Simulation summary

RPBE ΔSCF on r2SCAN+rVV10 geometries predicts that a surface Ru atom (bonded to 3 H and 9 Ru, and to N of the adsorbate; 0.1 Å above the adsorbate-free surface's top heavy atom) beside intact adsorbed MeNH2 on H-covered Ru(0001) (θ = 1 ML, fcc sites) (coverage 0.99 × 10¹⁴ cm⁻²) (remark: its lab check passed, but had no case like this) has a core-level Ru 3d5/2 binding energy (from the Fermi level, calibrated to one measured line) of 279.97 eV and a core-level Ru 3d5/2 binding-energy shift (relative to the substrate's own line) of -0.03 eV.